Simulation summary

Q: What does HSE06 give for rhombohedral AlGaIn5P7 [R3m] (+2.4% biaxial strain in the (0001) plane) (remark: doubtful: the k-points may have missed a band edge, or a crossing of bands)?
A: The calculated bandgap energy is 1.2 eV.

Q: What does HSE06 give for triclinic GaAl5N5As [P1]?
A: The calculated bandgap energy is 1.8 eV.